Task: estimate the DFT-PBE result for the (10-10) surface of WN (P63mc) (5.0 Å film).
Answer: E<sub>vac</sub> − E<sub>F</sub> 5.1 eV
Experimentally, WN (phase not stated) has a work function of 5 eV.

Task: estimate the DFT-PBE result for monoclinic HfTiSi<sub>2</sub> (110) (P2<sub>1</sub>/m, no. 11) (d<sub>slab</sub> = 12.0 Å).
Answer: E<sub>vac</sub> − E<sub>F</sub> 3.4 eV

Task: estimate the DFT-PBEsol result for the (111) surface of L12 Fe3Ga (Pm-3m) (8.3 Å film).
Answer: E<sub>vac</sub> − E<sub>F</sub> 4.9 eV

Q: What does DFT-PBE give for a (11-20) film of Ag (about 7 Å thick, with Cu for the outermost Ag)?
A: The E<sub>vac</sub> − E<sub>F</sub> is 4.4 eV.

Q: What does revTPSS give for sulfur-site arsenic (As<sub>S</sub>) in a sheet of MoSSe (x_As = 25%) (remark: doubtful)?
A: The E<sub>vac</sub> − E<sub>F</sub> is 5.3 eV.

Q: What does DFT-PBEsol give for orthorhombic HfZr<sub>2</sub>N<sub>3</sub> (010) (Immm, no. 71) (d<sub>slab</sub> = 9.1 Å)?
A: The E<sub>vac</sub> − E<sub>F</sub> is 2.2 eV.

Task: estimate the DFT-PBEsol result for hexagonal WCr<sub>2</sub>P<sub>3</sub> (11-20) (P-6m2, no. 187) (d<sub>slab</sub> = 4.7 Å) (remark: doubtful).
Answer: E<sub>vac</sub> − E<sub>F</sub> 4.8 eV

Task: estimate the DFT-PBE result for the (11-20) surface of TaNbC2 (R-3m) (9.5 Å film).
Answer: E<sub>vac</sub> − E<sub>F</sub> 3.9 eV